Calculated properties

Compound & Case & Functional & Remark & Result \\
\hline
Hf-alloyed RP Sr₂TiO₄ (1 Ti → Hf per 4 f.u.) & P4/m symmetry, under stress-free conditions & r²SCAN+rVV10 & not checked against measurements & largest displacement of O from its ideal site 0.26 Å \\
anatase-type TiO₂ with Ti-site co-doping by 1 In and 1 P per 8 formula units & lowest-energy configuration in the search, zero-stress geometry, symmetry Cm & r²SCAN+rVV10 & not checked against measurements & largest displacement of O from its ideal site 0.67 Å \\
8-formula-unit SrTiO₃ perovskite supercell with 4 Ca substituted for Sr & one quasi-random cell, (001) film at +1% biaxial strain, space group Pm & r²SCAN+rVV10 & not checked against measurements; for one orientation of the dopants & largest displacement of O from its ideal site 0.41 Å \\
4-formula-unit SrTiO₃ perovskite supercell with 1 Si substituted for Ti & P4/m symmetry, under stress-free conditions & r²SCAN+rVV10 & not checked against measurements & largest displacement of O from its ideal site 0.15 Å \\
8-formula-unit SrTiO₃ perovskite supercell with 4 Ba substituted for Sr & one quasi-random cell, (001) film clamped to the lattice of LaNiO3, space group P42mc & r²SCAN+rVV10 & not checked against measurements; functionals give different forms of the perovskite cell; for one orientation of the dopants & largest displacement of O from its ideal site 0.13 Å \\
8-formula-unit BaTiO₃ perovskite supercell with 7 Hf substituted for Ti & one quasi-random cell, stress-free, space group Pm-3m & r²SCAN+rVV10 & not checked against measurements & largest displacement of O from its ideal site 0.06 Å \\
perovskite-phase SrTiO₃ with 2 neodymium substituted for strontium and 1 strontium vacancy for every 4 formula units & lowest-energy configuration in the search, zero-stress geometry, symmetry Cm & r²SCAN+rVV10 & not checked against measurements & largest displacement of O from its ideal site 0.44 Å \\
perovskite SrTiO3 with 2 La for Sr and 1 Sr vacancy in 4 formula units & lowest arrangement found, stress-free, space group Amm2 & r²SCAN+rVV10 & not checked against measurements & largest displacement of O from its ideal site 0.34 Å \\
8-formula-unit SrHfO₃ perovskite supercell with 4 Ba substituted for Sr & one quasi-random cell, stress-free, space group Pmm2 & r²SCAN+rVV10 & not checked against measurements & largest displacement of O from its ideal site 0.34 Å \\
anatase-type TiO₂ with Ti-site co-doping by 1 Y and 1 Ta per 8 formula units & relaxed to zero stress, lowest-energy configuration sampled, SG P1 & r²SCAN+rVV10 & not checked against measurements & largest displacement of O from its ideal site 0.55 Å \\
8-formula-unit CaTiO₃ perovskite supercell with 1 Ge substituted for Ti & P-1 symmetry, under stress-free conditions & r²SCAN+rVV10 & not checked against measurements & largest displacement of O from its ideal site 0.45 Å \\
rutile TiO₂ codoped with 1 La_Ti and 1 Sb_Ti per 8 f.u. & relaxed to zero stress, lowest-energy configuration sampled, SG C2 & r²SCAN+rVV10 & not checked against measurements; the rutile cell is partly reconstructed; functionals give different forms of the rutile cell & largest displacement of O from its ideal site 0.51 Å \\
8-formula-unit SrTiO₃ perovskite supercell with 4 Ba substituted for Sr & one quasi-random cell, (001) film at 0% biaxial strain, space group Cc & r²SCAN+rVV10 & not checked against measurements; for one orientation of the dopants & largest displacement of O from its ideal site 0.06 Å \\
4-formula-unit SrTiO₃ perovskite supercell with 1 Hf substituted for Ti & P2 phase, (001) film, biaxial strain of +3% & r²SCAN+rVV10 & not checked against measurements; for one orientation of the dopants & largest displacement of O from its ideal site 0.31 Å \\
perovskite SrHfO3 with 1 La for Sr and 1 N for O in 8 formula units & lowest arrangement found, stress-free, space group Pm & r²SCAN+rVV10 & not checked against measurements & largest displacement of O from its ideal site 0.48 Å; largest displacement of N from its ideal site 0.51 Å \\
perovskite CaTiO3 with 7 Hf for Ti in 8 formula units & one quasi-random cell, stress-free, space group P-1 & r²SCAN+rVV10 & not checked against measurements & largest displacement of O from its ideal site 0.65 Å \\
4-formula-unit SrTiO₃ perovskite supercell with 1 Hf substituted for Ti & fully strained epitaxial (001) film on LaNiO₃, P4 phase & r²SCAN+rVV10 & not checked against measurements; for one orientation of the dopants & largest displacement of O from its ideal site 0.46 Å \\
(111)-oriented SrTiO₃/SrZrO₃ perovskite superlattice & period: 1 + 1 cation planes, stress: zero, space group: P21/c & r²SCAN+rVV10 & not checked against measurements & largest displacement of O from its ideal site 0.33 Å \\
anatase TiO2 with 2 Ga for Ti and 2 Sb for Ti in 8 formula units & lowest arrangement found, stress-free, space group P2 & r²SCAN+rVV10 & not checked against measurements & largest displacement of O from its ideal site 0.05 Å \\
rutile TiO2 with 1 Al for Ti and 1 Ta for Ti in 8 formula units & lowest arrangement found, (101) film clamped to the lattice of SnO2, space group P1 & r²SCAN+rVV10 & not checked against measurements; for one orientation of the dopants & largest displacement of O from its ideal site 0.10 Å \\
Ruddlesden-Popper Sr2TiO4 with 4 Ca for Sr in 4 formula units & lowest arrangement found, stress-free, space group P-421m & r²SCAN+rVV10 & not checked against measurements & largest displacement of O from its ideal site 0.34 Å \\
perovskite SrTiO3 with 1 Zn for Ti and 1 O vacancy in 4 formula units & lowest arrangement found, stress-free, space group Cm & r²SCAN+rVV10 & not checked against measurements; its symmetry isn't settled & largest displacement of O from its ideal site 0.54 Å \\
Ba-alloyed RP Sr₃Ti₂O₇ (4 Sr → Ba per 2 f.u.) & lowest arrangement found, stress-free, space group Fmm2 & r²SCAN+rVV10 & not checked against measurements & largest displacement of O from its ideal site 0.12 Å \\
8-formula-unit perovskite BaTiO₃ cell containing 2 Al in place of Ti and 1 vacant O site & energetically most favorable arrangement found, stress-free cell (P4mm) & r²SCAN+rVV10 & not checked against measurements & largest displacement of O from its ideal site 0.11 Å \\
4-formula-unit SrTiO₃ perovskite supercell with 1 Zr substituted for Ti & P1 phase, (001) film, biaxial strain of +3% & r²SCAN+rVV10 & not checked against measurements; for one orientation of the dopants; its symmetry isn't settled & largest displacement of O from its ideal site 0.32 Å \\
perovskite SrHfO3 with 4 Ca for Sr in 8 formula units & one quasi-random cell, stress-free, space group Pm & r²SCAN+rVV10 & not checked against measurements & largest displacement of O from its ideal site 0.61 Å \\
Ruddlesden-Popper Sr3Ti2O7 with 4 Ca for Sr in 2 formula units & lowest arrangement found, stress-free, space group Cmc21 & r²SCAN+rVV10 & not checked against measurements & largest displacement of O from its ideal site 0.36 Å \\
Pb-alloyed RP Sr₃Ti₂O₇ (4 Sr → Pb per 2 f.u.) & energetically most favorable arrangement found, stress-free cell (C2/m) & r²SCAN+rVV10 & not checked against measurements; functionals give different space groups & largest displacement of O from its ideal site 0.63 Å \\
anatase-type TiO₂ with Ti-site co-doping by 2 In and 1 W per 8 formula units & relaxed to zero stress, lowest-energy configuration sampled, SG P1 & r²SCAN+rVV10 & not checked against measurements & largest displacement of O from its ideal site 0.23 Å \\
perovskite BaTiO3 with 1 Ga for Ti and 1 F for O in 8 formula units & lowest arrangement found, stress-free, space group Cm & r²SCAN+rVV10 & not checked against measurements & largest displacement of O from its ideal site 0.06 Å; largest displacement of F from its ideal site 0.04 Å \\
8-formula-unit SrTiO₃ perovskite supercell with 6 Sn substituted for Ti & single SQS, zero stress, space group P21 & r²SCAN+rVV10 & not checked against measurements & largest displacement of O from its ideal site 0.48 Å \\
8-formula-unit SrTiO₃ perovskite supercell with 7 Ba substituted for Sr & one quasirandom arrangement, vanishing stress tensor, sp. gr. R3m & r²SCAN+rVV10 & not checked against measurements & largest displacement of O from its ideal site 0.04 Å \\